First-principles data

rev-vdW-DF2//r2SCAN+rVV10 gives Zr(NEtMe)4 adsorbed on Si(110), with one H on each top Si atom (coverage 0.60 per nm², intact) (remark: not checked against measurements) an E_slab+ads − E_slab − E_ads,free of -0.67 eV.
rev-vdW-DF2//r2SCAN+rVV10 predicts that MoO2Cl2 on m-HfO2(-111) bearing 2.3 singly coordinated OH, 2.3 bridging OH and 2.3 molecular H2O per nm² (coverage 0.76 per nm², intact) (remark: not checked against measurements; a bond of the surface opens) has an E_slab+ads − E_slab − E_ads,free of -1.79 eV.